Calculated properties

We ran PBEsol on the (11-20) Ti2CO surface [R-3m] (9.0 Å slab) and found that its work function Φ is 3.28 eV.
We ran LDA on the (010) Li2CuO2 surface [Immm] (5.4 Å slab) and found that its work function Φ is 3.63 eV.
We ran rev-vdW-DF2 on a sheet of CoBi2Se4 [R-3m] (2-layer-thick film) and found that its work function Φ is 4.80 eV.
When the (11-20) CSi3 surface [R3m] (6.7 Å slab) is calculated with PBEsol, the work function Φ is 4.81 eV.
When the (010) surface of TiNbGe4 [Amm2] (7.4 Å film) is calculated with PBE, the work function Φ is 4.47 eV.
When the (110) Sc2Ta2GaAs surface [F222] (6.8 Å slab) is calculated with r2SCAN+D3(BJ), the work function Φ is 3.56 eV.
When the (11-20) Ta2W2CN3 surface [P3m1] (5.8 Å slab) is calculated with PBEsol, the work function Φ is 4.61 eV.
We ran WC on the (001) surface of rock-salt GeC [Fm-3m] (10.8 Å film) and found that its work function Φ is 4.52 eV.